Calculated properties

[hybrid DFT (HSE06)] Cd5ZnSe6 (P3m1), on the lattice of Cd5ZnS6: calculated band gap = 1.8 eV
[BLYP] tetragonal V3Ni2 (I4/mmm, tetragonal): mean atomic volume = 13 Å^3/atom
[rSCAN] rhombohedral La2Co3Ge (R-3m, rhombohedral) (remark: doubtful: it includes the strain energy of another functional's geometry): ΔEf = -0.1 eV atom⁻¹
[DFT (r2SCAN)] orthorhombic ordered Sn0.5Si0.5O2 (Cmmm, orthorhombic): ΔEf = -2.2 eV atom⁻¹
[SevenNet-0 (machine-learned potential)] trigonal CuAu2NiIn (P3m1, trigonal): ΔEf = 0.1 eV atom⁻¹
[hybrid DFT (HSE06)] AuNi (Pm-3m): mean atomic volume = 14 Å^3/atom
[MN15-L] 1T-VSe2 (P-3m1): electronic DOS in a window of about ±0.2 eV centered on the Fermi energy = 0.462 states/eV per atom, average vF = 1.835 10⁵ m/s, electron spin polarization in an energy window around EF = 82.09 %, largest local spin magnetic moment μ_spin = 1.608 μB
[hybrid DFT (HSE06)] rhombohedral CdInPS (R3m, rhombohedral): calculated direct gap Eg,dir = 1.562 eV